Simulation summary

r2SCAN+rVV10 gives InFBrI [#160] (remark: doubtful) a hole mass (harmonic mean over directions) of 0.648 m_e. HSE06 predicts that Li2CdCl2Br2 [#65] has a calculated smallest direct gap of 4.487 eV, a shear modulus (Hill average) of 8.69 GPa, a Young's modulus (Hill average) of 23.12 GPa, a Poisson's ratio (Hill average) of 0.331, a longitudinal speed of sound in a polycrystal of 3.058 km/s and a transverse speed of sound in a polycrystal of 1.537 km/s.